Relaxed structures from a DFT study of the aqueous cleavage of the Si-O bond of SiH2(SiH3)-OH (a cluster model of silicon) by acid hydrolysis with H3O⁺; 3 further explicit waters

They can include metastable forms and fragments. Learned potentials proposed many of the starting structures.

The reactants' complex (15 H, 5 O and 2 Si atoms, charge +1, singlet), relaxed in B3LYP-D4 in a continuum of water:
22
pbc="F F F"
Si -1.967 1.798 -0.496
Si -0.584 1.75 1.405
O 0.219 0.282 1.495
O 0.883 -2.741 -0.579
O -1.167 -2.003 1.139
O 2.05 -0.514 -0.168
O 1.915 0.911 -2.309
H -1.142 1.669 -1.728
H -2.928 0.663 -0.454
H -2.73 3.072 -0.563
H 0.484 2.776 1.332
H -1.378 1.966 2.644
H -0.333 -0.545 1.445
H 1.362 -3.519 -0.252
H 0.113 -2.627 0.027
H 1.652 -1.446 -0.381
H -2.033 -1.858 0.722
H -1.35 -2.542 1.926
H 2 0.06 -1.015
H 1.403 -0.116 0.505
H 1.023 1.283 -2.415
H 2.506 1.681 -2.28

The products' complex (15 H, 5 O and 2 Si atoms, charge +1, singlet), relaxed in B3LYP-D4 in a continuum of water:
22
pbc="F F F"
Si 1.909 0.595 -1.799
Si 2.291 0.254 0.497
O -0.426 -2.939 -0.981
O -2.783 0.258 0.47
O -0.91 2.272 0.828
O -1.039 -1.501 1.066
O 0.839 0.279 1.333
H 3.195 0.624 -2.546
H 1.062 -0.499 -2.348
H 1.203 1.887 -2.01
H 3.201 1.297 1.04
H 2.873 -1.082 0.765
H -0.118 -2.376 -1.712
H -1.173 -3.441 -1.346
H -3.519 0.334 1.098
H -2.237 1.07 0.599
H -1.051 2.93 1.528
H -0.686 2.787 0.035
H -1.811 -0.854 0.826
H -0.828 -2.073 0.243
H -0.242 -0.89 1.216
H 0.249 1.07 1.197

The products' complex (15 H, 5 O and 2 Si atoms, charge +1, singlet), relaxed in B3LYP-D4 in a continuum of water:
22
pbc="F F F"
Si -2.274 -1.035 -0.075
Si -1.651 0.559 -1.69
O 1.73 -1.832 0.37
O 0.209 2.057 1.209
O 0.839 -0.405 2.227
O -0.156 1.22 -1.343
O 1.99 -0.39 -1.657
H -3.605 -1.607 -0.414
H -2.356 -0.408 1.27
H -1.282 -2.142 -0.02
H -1.503 -0.063 -3.028
H -2.679 1.631 -1.774
H 1.051 -2.499 0.162
H -0.588 2.449 1.602
H 0.903 2.728 1.32
H -0.024 1.586 -0.429
H 1.493 -0.29 2.934
H 0.624 0.506 1.905
H 1.249 0.269 -1.6
H 1.358 -1.232 1.153
H 2.812 0.126 -1.633
H 1.859 -1.226 -0.489

An intermediate (15 H, 5 O and 2 Si atoms, charge +1, singlet), relaxed in B3LYP-D4 in a continuum of water:
22
pbc="F F F"
Si 0.174 -0.953 1.826
Si 0.896 -1.511 -0.336
O 1.796 -3.426 0.733
O 0.305 -0.14 -1.329
O 1.065 2.189 -0.678
O -1.547 2.808 -0.022
O -2.168 0.413 -1.25
H -0.568 0.336 1.816
H -0.721 -2.017 2.35
H 1.343 -0.825 2.734
H 0.175 -2.584 -1.043
H 2.329 -1.358 -0.642
H 2.519 -3.296 1.369
H 1.191 -4.055 1.161
H -0.72 0.016 -1.372
H 0.697 0.799 -1.12
H 0.181 2.561 -0.438
H 1.397 2.742 -1.402
H -1.715 2.808 0.935
H -1.942 3.633 -0.347
H -2.596 0.554 -2.109
H -2.093 1.307 -0.837
